Computed values

r²SCAN predicts that W2C3 in Cmcm has a theoretical electronic band gap of 0.00 eV.
LDA predicts that FeNiZn4CdAg in Pmmm (1 + 1 superlattice) (remark: doubtful) has a net magnetization of 0.25 μB per atom.